Simulation summary

With DFT (LDA), we obtain for a (111) film of W (about 7 Å thick, with Au for the outermost W) an E_vac − EF of 5.12 eV. Calculations on a sheet of Sb₄Se₃Te₃ (No. 6) (2 layers) with DFT (LDA) (remark: doubtful) yield an ionization potential (IP) of 4.88 eV. Calculations on Zr2Nb3Si2N3 (Cm) with DFT-PBEsol yield a density of states N(E) averaged over approximately EF ± 0.4 eV of 0.465 states/eV per atom. With DFT-PBE, we obtain for Ge substituting for Ga in InGaO3 (P63/mmc) (1 in 6) a calculated widest gap in the density of states around EF of 1.016 eV and a calculated energy separation between the highest filled and lowest empty states of 0.000 eV. Experimentally, undoped InGaO3 (β-Ga2O3 type, C2/m) has a band gap of 3.3 eV (approximate).